Simulation summary

gas-phase reaction Al(N(CH3)2)Br2 → AlHBr2 + CH3NCH2 / r2SCAN-D4//PBE0-D3(BJ) (remark: the same calculation in ωB97M-V missed its lab check on main-group barriers; the saddle lies below the separated products) / activation enthalpy at 298 K (one step): 149.0 kJ mol⁻¹
V_O near the a-Al$_2$O$_3$/β-Ga$_2$O$_3$(-201) interface, 1.1 Å into the β-Ga2O3 from interface 1 / r²SCAN (remark: one site in one model; shallow levels aren't counted) / stable charge with the Fermi level at the VBM of β-Ga2O3: 2 e / stable charge with the Fermi level at the CBM of β-Ga2O3: 0.00 e
OH-terminated amorphous MoO$_3$ (4.1 groups/nm², a model for natively oxidized Mo) relative to OH-terminated amorphous SiO$_2$ (4.1 groups/nm²), initial uptake of bis(cyclopentadienyl)dihydridomolybdenum with no inhibitor, at 10 Pa precursor / transition-state theory on HSE06-D3(BJ)//r2SCAN+rVV10 (no better than guessing on published processes) (remark: r2SCAN+rVV10 missed its lab check on sticking probabilities; first steps on ideal surfaces, not a film's selectivity; one patch of a glass that a learned potential made; the limits are for a further step that takes 1 s or no time; the slab has a lower form; this approach missed its lab check on selectivity; uptake on SiO2 may be too high; uptake on oxidised Mo is rough) / lower limit of the base-10 logarithm of the rate of uptake on oxidised Mo relative to that on SiO$_2$ at 150 °C: 0.0 / lower limit of the base-10 logarithm of the rate of uptake on oxidised Mo relative to that on SiO$_2$ at 250 °C: 5.2 / lower limit of the base-10 logarithm of the rate of uptake on oxidised Mo relative to that on SiO$_2$ at 350 °C: -4.2 / upper limit of the common logarithm of the ratio of the uptake rate on oxidized molybdenum to that on SiO$_2$ at 150 °C: 8.0 / upper limit of the common logarithm of the ratio of the uptake rate on oxidized molybdenum to that on SiO$_2$ at 250 °C: 7.3 / upper limit of the common logarithm of the ratio of the uptake rate on oxidized molybdenum to that on SiO$_2$ at 350 °C: 6.8
m-ZrO$_2$(010) with TiN(001) top and bottom electrodes and 5.5 additional O atoms per nm², Ti atom (bonded to 1 O at 1.76 Å and 5 N at 2.04 to 2.31 Å; bonded to the added O; in the electrode's outer plane) at interstitial O (1.8 Å into the monoclinic ZrO2(010) from the electrode's outer plane) in a stack / r2SCAN ΔSCF (remark: atoms' shifts narrowly missed their lab check; one small model of the interface; includes a wider rearrangement of the stack) / Ti 2p3/2 binding energy relative to the Fermi level, calibrated to one measured line: 455.87 eV / Ti 2p BE shift vs. the mean BE inside the defect-free electrode: 0.82 eV
gaseous ScCl2(SMe), name: dichloro(methanethiolato)scandium / PBE0-D3(BJ)//ωB97X-D3(BJ) (remark: not checked against measurements) / vertical IP: 9.44 eV / adiabatic IP: 8.81 eV / EA_v: 1.34 eV / EA_ad: 1.57 eV / first VDE of the corresponding monoanion: 1.82 eV
initially adsorbate-free monoclinic HfO$_2$(-111) after uptake of 5.3 HF per nm², 1.31 nm² supercell / r2SCAN+rVV10 (remark: a rebuilt layer, which a real surface needn't reach; from a provisional projection) / initial-state average ICOHP of the back bonds to O left unbroken, for surface Hf that gains 1 added F neighbors: -4.41 eV / ICOHP_avg,after of retained Hf–O back bonds for surface Hf coordinated by 1 added F: -4.48 eV
Li$_2$BaMg$_2$Ge$_2$ (lithium barium magnesium germanide) in R-3m, no. 166, r2SCAN-relaxed structure / PBEsol + Boltzmann transport with a constant mean free path (remark: the same calculation in r2SCAN missed its lab check) / 295 K Hall concentration (unsigned, from the mean Hall coefficient): 0.501 ×10²² cm⁻³ / carrier Hall mobility normalised to a mean free path of 1 nm at 295 K: 1.39 cm²/(V s)
amorphous indium gallium oxide with an atomic In:Ga ratio of 3:1, O atom (neighbours Ga at 1.86 Å (which has 3 O), In at 2.09 Å (5 O), In at 2.43 Å (6 O); 2.89 Å from the defect) at interstitial H (charge -1; as H on metal; nearest metals Ga at 1.5 Å, Ga at 3.0 Å, In at 3.0 Å, Ga at 3.1 Å and Ga at 3.2 Å) / LAK ΔSCF on r2SCAN geometries (remark: not checked against measurements; a learned potential made the glass; usually not the lowest form at this charge; without the cell's charged background, about 0.2 eV higher per unit of positive charge) / O 1s core-level shift (CLS) from the mean O binding energy in the pristine film: -0.54 eV
W at the fcc Rh Σ5 (210)[001] symmetric tilt GB, 1 solute atom per 0.81 nm² / PBEsol (remark: only its sign in r2SCAN was checked against measurements) / change in Griffith work of interfacial separation per solute atom (Rice-Wang, negative if embrittling), solute at the energetically preferred site on either fracture surface: -0.19 eV
amorphous AlOF (a-AlOF), top Al atom (originally bonded to 4 F and 2 O) carrying 3 H (the surface has 3 F fewer), restructured surface, 1.39 nm² supercell / r2SCAN+rVV10 (remark: a state may be metastable; one site of one small amorphous model) / Bader charge on Al: 2.49 e / total Bader charge of the ligands: -2.31 e / outward atomic displacement of Al: -0.01 Å / shortest bond length between the Al atom and the surface: 1.84 Å / no. of Al-surface bonds left: 3
gaseous FeF2(CO), name: carbonyldifluoroiron / binary-encounter-Bethe (BEB) theory on Hartree-Fock orbitals with an ωB97M-V threshold (remark: not checked against measurements; Hartree-Fock's electronic state may differ from DFT's) / peak electron-impact total ionization cross section (TICS): 7.23 Å² / electron energy at which the ionization cross section peaks: 120 eV
gas-phase reaction Al(CH3CH(CH2)CH3)2(Me-amd) → Al(CH3CH(CH2)CH3)2 + Me-amd, Me-amd: N,N'-dimethylacetamidinate / a collision-limit estimate on r2SCAN-D4//PBE0-D3(BJ) with Lindemann falloff (remark: not checked against measurements) / log10 of an upper bound on the rate constant in s⁻¹ at 300 °C, in 100 Pa of N$_2$: -23.0
Ni$_3$Pb$_2$S$_2$ (nickel lead sulfide) in R-3m, no. 166, r2SCAN-relaxed structure / HSE06 / ballistic conductance per unit area across the (0001) plane: 0.250 ×10¹⁵ S/m² / ballistic conductance per unit area across the (10-10) plane: 0.335 ×10¹⁵ S/m² / ballistic conductance per unit area across the (11-20) plane: 0.333 ×10¹⁵ S/m² / ballistic conductance per unit area across the (10-11) plane: 0.324 ×10¹⁵ S/m²
NH$_3$ binding to [Au(NH$_3$)(H$_2$O)$_3$]³⁺ in water (giving [Au(NH$_3$)$_2$(H$_2$O)$_2$]³⁺ + H$_2$O) / DLPNO-CCSD(T)/CBS//B3LYP-D4 plus ωB97M-V/SMD solvation with no outer waters (remark: the same calculation in ωB97M-V/SMD missed its lab check; the method's mean absolute error on like measurements is 9.5 log units) / common logarithm of the equilibrium binding constant at 25 °C: 21.2
the reaction cyclo[C(CCH)CCHCHCHCH]* → cyclo[C(C)CCHCHCHCH]* + CH* on Ru(10-15) / harmonic transition-state theory on optB88-vdW//rev-vdW-DF2 (remark: the same calculation in rev-vdW-DF2 missed its lab check on barriers) / log10 of the forward rate coefficient in s⁻¹ at 200 °C: 2.4 / log10 of the forward rate coefficient in s⁻¹ at 300 °C: 4.3 / log10 of the forward rate coefficient in s⁻¹ at 400 °C: 5.6 / log10 of the reverse rate constant in s⁻¹ at 300 °C, per site at unit coverages: 1.9
rutile TiO$_2$ with 2 Y_Ti and 1 V_O per 8-f.u. cell, lowest-energy configuration found, (101) film coherently strained to MoO$_2$, space group P1, ideal rutile axes / PBEsol on r2SCAN+rVV10 geometries (remark: not checked against measurements) / average titanium Born charge along a: 5.01 e / avg. Ti Born effective charge (BEC, bb component): 5.26 e / average Born effective charge of Ti along the c axis: 5.90 e / average yttrium Born charge along a: 3.96 e / avg. Y Born effective charge (BEC, bb component): 4.13 e / average Born effective charge of Y along the c axis: 4.75 e
cubic indium oxide, hydrogen–vacancy defect pair (H$_\text{i}$–v$_\text{O}$), total magnetization (μB): 1 for q = +2, 0 for q = +1, metastable minimum for q = +2 / HSE06 (remark: one charge is never the lowest (negative U); the pair isn't bound at some charges) / ΔQ (+2/+1): 4.83 amu^½ Å / largest shift in atomic position between the relaxed +2 and +1 charge states: 1.69 Å
bare, unpassivated amorphous InGaZnO$_4$, C atom (in C2H3O2; bonded to 3 H and C) of reacted acetic acid (split into C2H3O2 (on In and Zn) and H (on O)), coverage 0.86 × 10¹⁴ cm⁻² / r2SCAN ΔSCF on r2SCAN+rVV10 geometries (remark: not checked against measurements; one small patch, and a learned potential made the glass; other products may be lower) / ΔBE(C 1s) vs. C bonded to 3 H and C in AcOH(g): -0.40 eV / initial-state contribution to the C 1s core-level shift relative to C bonded to 3 H and C in gas-phase AcOH: 0.85 eV / final-state contribution to the C 1s core-level shift relative to C bonded to 3 H and C in gas-phase AcOH: -1.25 eV
α-alumina in R-3c, no. 167, nitrogen at the oxygen position, q = -1, point group C2 / PBEsol at r2SCAN's lattice / mean N–Al distance (defect N to 4 Al neighbours): 1.854 Å
180° domain wall on the (31-40) plane in wurtzite GaN, IDB* inversion domain boundary, kinks every 3½ unit cells, wall step by motion of these kinks / HSE06 on r2SCAN+rVV10 geometries (remark: not checked against measurements) / domain wall energy: 345.9 mJ/m² / domain-wall motion barrier per unit wall area: 153.0 mJ/m²
aqueous cleavage of the Si-O bond of Si(CH3)(OH)2-OSiH3 (a cluster model of a low-k organosilicate) by NH2OH (by its O), with 3 extra explicit water molecules and 1 M etchant, via an associative route / PBE0-D3(BJ)/SMD//B3LYP-D4 (remark: this method missed its lab check; the change with temperature is unreliable) / log10 k (Eyring, per bond, k in s⁻¹, 80 °C, 1 M etchant): -2.9
amorphous indium zinc oxide with an atomic In:Zn ratio of 1:5, O atom (bonded to 2 In and 1 Zn; to 3 In and 1 Zn without the defect; 2.91 Å from the defect) at an O vacancy (charge +2; the missing O was bonded to 3 In and 2 Zn; nearest metals In at 2.5 Å, In at 2.5 Å, Zn at 2.5 Å, In at 2.6 Å and Zn at 2.7 Å) / HSE06 on r2SCAN geometries (remark: such values missed their lab check; a learned potential made the glass; the sign means little, as η is near 1) / ¹⁷O QCC (C_Q): -5.08 MHz
gas-phase dissociative ionization e⁻ + Cu(hfac)(vtms) → Cu(hfac)⁺ + SiMe3(vinyl) + 2 e⁻, hfac: hexafluoroacetylacetonato, vtms: vinyltrimethylsilane / PBE0-D3(BJ)//ωB97X-D3(BJ) (remark: not checked against measurements; the double hybrid and the other functionals disagree) / thermodynamic threshold energy at 0 K: 10.54 eV
cubic diamond (carbon), interstitial sodium atom, each chemical potential set to the energy per atom of the pure element / rev-vdW-DF2 with HSE06 band edges (remark: a lower state may be missing; not checked against measurements) / formation energy for E$_F$ in the middle of the band gap: 17.28 eV / energetically most favorable charge state, Fermi level halfway between VBM and CBM: 1 e